Simulation summary

Sn on Si's site next to a vacancy of Si in diamond cubic Si (space group Fd-3m) (charge -1, spin 1/2, about C2h symmetry, nucleus: Si with 3 Si at 2.34 to 2.40 Å and 1 Sn at 2.84 Å, with the most spin, mean of 4 alike) was studied in HSE06 (remark: sensitive to the k-mesh), where its net spin on the atom (in its Voronoi cell) equals 0.170 electrons, its net s spin on the atom (in its PAW sphere) equals 0.017 electrons and its net p spin on the atom (in its PAW sphere) equals 0.061 electrons.